{"compound": "NH2- and H-passivated Si(100)-2×1 (one of each per dimer, NH2 lining one side of the row and H the other)", "system": "Si atom (bonded to 3 Cl and Si) of intact adsorbed Si2Cl6, θ = 0.85 nm⁻²", "method": "r2SCAN ΔSCF on r2SCAN+rVV10 geometries", "remark": "its lab check passed, but had no case like this", "Si 2p3/2 binding energy (referenced to the vacuum level of the adsorbate-free surface, calibrated to one measured line) [eV]": 106.34, "ΔBE(Si 2p3/2) vs. the substrate peak [eV]": 3.09, "Si 2p3/2 XPS shift due to initial-state effects, measured from the substrate's own peak [eV]": 1.59, "final-state contribution to the Si 2p3/2 core-level shift relative to the substrate peak [eV]": 1.50}
{"compound": "dimer-reconstructed Si0.5Ge0.5(100) bearing OH on Si and H on Ge in all dimers, in an alternating left-right pattern along the row", "system": "surface Si atom (bonded to H, Si and 2 Ge; 1.6 Å below the adsorbate-free surface's top heavy atom) beside reacted SiHMe3 (split into C3H10OSi (with OH from the slab, with no bond to the surface) and H (on Si)), θ = 0.82 nm⁻²", "method": "HSE06 ΔSCF on r2SCAN+rVV10 geometries", "remark": "its lab check passed, but had no case like this; one random arrangement of the alloy; other products may be lower", "Si 2p3/2 binding energy (referenced to the vacuum level of the adsorbate-free surface, calibrated to one measured line) [eV]": 103.89, "ΔBE(Si 2p3/2) vs. the substrate peak [eV]": 0.16}
{"compound": "clean β-Si3N4(10-10) surface", "system": "Si atom (bonded to 2 H and 2 Cl) of intact adsorbed SiH2Cl2, θ = 0.76 nm⁻²", "method": "PBEsol ΔSCF on r2SCAN+rVV10 geometries", "remark": "its lab check passed, but had no case like this; at best metastable, as a reacted form is lower", "Si 2p3/2 binding energy (referenced to the vacuum level of the adsorbate-free surface, calibrated to one measured line) [eV]": 108.24, "ΔBE(Si 2p3/2) vs. the substrate peak [eV]": 0.97}